Calculated properties

[harmonic transition-state theory on RPBE//rev-vdW-DF2] reaction Rh(EtCp)(cod)* → Rh(cyclo[CCH2CH2CHCHCH2CH2CH])(EtCp)* + H* on Rh(100), cod: 1,5-cyclooctadiene (remark: an adsorbed state has a lower form, perhaps behind a barrier; the path may rise further; only an estimate, as no saddle converged; further bonds break past the saddle; the reactant is unbound in this method, so this means little): log10 of the forward rate coefficient in s⁻¹ at 200 °C = 11.7, log10 of the forward rate coefficient in s⁻¹ at 300 °C = 11.8, log10 of the forward rate coefficient in s⁻¹ at 400 °C = 11.9
[harmonic transition-state theory on r2SCAN+rVV10//rev-vdW-DF2] the reaction Mo((CH3)3CN)2Cl2* → Mo(CH3C(CH2)(CH3)N)((CH3)3CN)Cl2* + H* on Mo(110) precovered with 9.1 NH per nm², 1.75 nm² cell (remark: the same calculation in rev-vdW-DF2 missed its lab check on clean surfaces' barriers; the layer rearranges into a higher form than its reference, and a lower one may exist; the layer has a lower arrangement that the search missed; may be too fast, as any rise to the separated fragments isn't counted): log10 of the forward rate coefficient in s⁻¹ at 200 °C = 3.6, log10 of the forward rate coefficient in s⁻¹ at 300 °C = 5.2, log10 of the forward rate coefficient in s⁻¹ at 400 °C = 6.4
[harmonic transition-state theory on r2SCAN+rVV10//rev-vdW-DF2] elementary step *AlH(N(CH3)2) → *AlH + *N(CH3)2 on the Al termination of Ni2Al3(10-11) (remark: the same calculation in rev-vdW-DF2 missed its lab check on barriers): log10 of the forward rate coefficient in s⁻¹ at 200 °C = 5.2, log10 of the forward rate coefficient in s⁻¹ at 300 °C = 6.6, log10 of the forward rate coefficient in s⁻¹ at 400 °C = 7.6, log10 of the reverse reaction rate per site in s⁻¹ at unit coverages and 300 °C = 4.8
[harmonic transition-state theory on r2SCAN+rVV10//rev-vdW-DF2] reaction Ru(acac)2(CO)2* + O* → Ru(acac)2(CO)* + CO2* on Ru(10-15) precovered with 5.9 O per nm², 1.69 nm² cell, acac: acetylacetonate (remark: the same calculation in rev-vdW-DF2 missed its lab check on clean surfaces' barriers; the layer rearranges into a higher form than its reference, and a lower one may exist; the search may have missed a lower arrangement of the layer; the barrier may be too low, as DFT didn't follow the whole path; DFT didn't follow the whole path; may be too fast, as any rise to the separated fragments isn't counted): log10 of the forward rate constant in site⁻¹ s⁻¹ at 200 °C and unit coverages = -6.7, log10 of the forward rate constant in site⁻¹ s⁻¹ at 300 °C and unit coverages = -3.1, log10 of the forward rate constant in site⁻¹ s⁻¹ at 400 °C and unit coverages = -0.6
[harmonic transition-state theory on optB88-vdW//rev-vdW-DF2] the reaction CH3OH* → CH3* + OH* on Ir(111) precovered with 2.5 Me-amd per nm², 1.61 nm² cell, Me-amd: N,N'-dimethylacetamidinate (remark: the same calculation in rev-vdW-DF2 missed its lab check on clean surfaces' barriers; a lower path, on which other bonds change too, may exist): log10 of the forward rate coefficient in s⁻¹ at 200 °C = -8.9, log10 of the forward rate coefficient in s⁻¹ at 300 °C = -5.2, log10 of the forward rate coefficient in s⁻¹ at 400 °C = -2.6, log10 of the reverse reaction rate per site in s⁻¹ at unit coverages and 300 °C = -6.0, log10 of the reactive sticking probability at 300 °C, assuming no blocking by the layer = -14.0
[harmonic transition-state theory on RPBE//rev-vdW-DF2] reaction Ru(dmbd)(CO)3* → Ru(CH3C(CH2)C(CH2)CH2)(CO)3* + H* on Al-terminated RuAl(100) precovered with 14.9 Al per nm², 1.61 nm² cell, dmbd: 2,3-dimethylbutadiene (remark: the surface itself rearranges; an adsorbed state may be short-lived; the barrier may be far too high, as the path may not begin at the reactant's lowest pose; the layer is metastable; DFT didn't follow the whole path; may be too fast, as any rise to the separated fragments isn't counted; the reactant is unbound in this method, so this means little): log10 of the forward rate coefficient in s⁻¹ at 200 °C = -0.9, log10 of the forward rate coefficient in s⁻¹ at 300 °C = 1.5, log10 of the forward rate coefficient in s⁻¹ at 400 °C = 3.2
[harmonic transition-state theory on optB88-vdW//rev-vdW-DF2] reaction Cu(hfac)(cod)* → Cu(cod)* + hfac* on Al-terminated θ-CuAl2(001) precovered with 13.7 H per nm², 1.83 nm² cell, cod: 1,5-cyclooctadiene, hfac: hexafluoroacetylacetonate (remark: the same calculation in rev-vdW-DF2 missed its lab check on clean surfaces' barriers; the surface itself rearranges; the layer rearranges into a higher form than its reference, and a lower one may exist; an adsorbed state may be short-lived; it may split as it lands; the barrier may be too high, as the path starts above the reactants' lowest state; the saddle has no imaginary mode on a rigid slab; may include a further rebuilding of the surface; may be too fast, as any rise to the separated fragments isn't counted): log10 of the forward rate coefficient in s⁻¹ at 200 °C = 5.6, log10 of the forward rate coefficient in s⁻¹ at 300 °C = 6.8, log10 of the forward rate coefficient in s⁻¹ at 400 °C = 7.6
[harmonic transition-state theory on RPBE//rev-vdW-DF2] reaction SiH4* → SiH3* + H* on Si-terminated tetragonal MoSi2(112) precovered with 1.8 C6H6 per nm², lateral cell area: 1.65 nm² (remark: the reactant is unbound in this method, so this means little): log10 of the forward rate coefficient in s⁻¹ at 200 °C = 6.4, log10 of the forward rate coefficient in s⁻¹ at 300 °C = 7.2, log10 of the forward rate coefficient in s⁻¹ at 400 °C = 7.8